Calculated properties

| crystal | space group | system | method | remark | result |
|---|---|---|---|---|---|
| cobalt(II) bromide (CoBr2) | - | 2D sheet, uniaxial strain of +0.8% parallel to the shortest primitive vector | revPBE | - | largest atomic spin magnetic moment 2.484 μB; strain energy Es -0.556 meV/atom; uniaxial stress as force per unit width (positive for tension) 0.213 N/m |
| rhombohedral K2ClBr | R-3m, rhombohedral | (0001)-plane biaxial strain: -3%, cell clamped out of plane | vdW-DF2 | without LO-TO splitting | highest Γ-point phonon frequency 165 cm^-1 |
| Co3CuTe4 | P2/m | - | GGA-PBE | - | average DOS within approximately ±0.2 eV of the Fermi level 0.747 states/eV per atom; spin polarisation in the vicinity of the Fermi level -24.18 %; largest atomic spin magnetic moment 0.660 μB |
| rhombohedral Li2TaNbS6 | R3, rhombohedral | - | GGA-PBEsol | - | electron effective mass m* 0.50 mₑ |
| rhombohedral AuAlPBr | R3m, rhombohedral | - | GGA-PBE | doubtful: it includes the strain energy of another functional's geometry | heat of formation -0.23 eV per atom |
| monoclinic Zn3HgS2Se2 | Cm, monoclinic | - | GLLB-SC | - | directionally averaged hole effective mass (harmonic mean) 0.391 mₑ |
| alpha′-Ag3In | Pm-3m, cubic | - | DFT-LDA | - | lowest zone-center optical phonon frequency (negative if imaginary) 105.7 cm^-1 |
| beta-Sn3N4 | P63/m | -3% biaxial strain in the (0001) plane | PET-OMAD-S+D3(BJ) (machine-learned potential) | - | strain energy Es 18.34 meV/atom; average in-plane stress (tensile positive) -5.996 GPa |